Ti2Pd9Sn [P4/mmm, No. 123] by r²SCAN => field gradient Vzz (Ti) 0.09 ×10²¹ V/m², field gradient's asymmetry (Ti) 0.00, quadrupole coupling size (Ti) 0.520 MHz, highest NQR line (Ti) 0.111 MHz, field gradient Vzz (Sn) 1.36 ×10²¹ V/m², field gradient's asymmetry (Sn) 0.00
TlCdVCl6 [C2/c] by r²SCAN+U+rVV10 => mean Bader charge (Tl) 0.80 e, mean Bader charge (Cd) 1.23 e, mean Bader charge (V) 1.79 e, mean Bader charge (Cl) -0.64 e
HfZrNbAu [P4mm, No. 99] by r²SCAN => nearest neighbours (Hf–Nb) 2.92 Å, nearest neighbours (Zr–Nb) 2.93 Å, nearest neighbours (Hf–Au) 2.95 Å
cobalt(II) metavanadate (CoV2O6) [C2/c, No. 15] by r²SCAN+U => gap slope with pressure -25.7 meV/GPa, calculated gap slope with log volume 1.70 eV, calculated least direct gap slope with log volume 1.68 eV, log moment slope with log volume -0.03, hydrostatic bulk modulus 66.0 GPa
CeScNi2Ge2 [P-3m1, No. 164] by r²SCAN => mean Bader basin volume (Ce) 21.4 Å³, mean Bader basin volume (Sc) 10.1 Å³, mean Bader basin volume (Ni) 16.2 Å³, mean Bader basin volume (Ge) 20.9 Å³
Mg2ZrSn [P4/mmm, No. 123] by r²SCAN => volume 21 Å³/atom
NiIr2Pt [Pmm2, No. 25] by r²SCAN + SOC => magnetic anisotropy constant 0.78 MJ/m³, magnetic anisotropy energy 0.27 meV per magnetic atom, spin magnetisation 0.17 T
Ba3Au9Sn2 [Immm] by r²SCAN => electrons per atom (filled shells, Ba 5p) 6.0, band centre from the Fermi level (filled shells, Ba 5p) -13.57 eV, electrons per atom (filled shells, Au 5d) 9.8, band centre from the Fermi level (filled shells, Au 5d) -4.27 eV, electrons per atom (filled shells, Sn 5s) 1.8, band centre from the Fermi level (filled shells, Sn 5s) -7.07 eV